Calculated properties

monoclinic ZrO2 in P21/c, Cl on O's site next to Sc on Zr's site, charge +1, spin 1/2, on the O site with 3 Zr at a mean 2.09 Å, about C1 symmetry, nucleus: Zr with 7 O at 2.04 to 2.27 Å, 2.18 Å from the atom with the most spin by HSE06 (remark: this charge is never the stable one; the isotropic part lacks core polarization) -> ⁹¹Zr anisotropic hyperfine coupling constant b (A∥ = a + 2b) 0.56 MHz
ordered Hf0.5Zr0.5O2 in #7, defect pair of substitutional La on the Zr site and substitutional W on the Hf site, polar orthorhombic phase, Hf and Zr in alternate (001) planes, charge -2, spin 3/2, about C1 symmetry, nucleus: Zr with 7 O at 2.05 to 2.25 Å, 3.38 Å from the atom with the most spin by HSE06 (remark: hardly checked against measurements for such a metal; the isotropic part lacks core polarization) -> ⁹¹Zr anisotropic hyperfine coupling constant b (A∥ = a + 2b) 0.27 MHz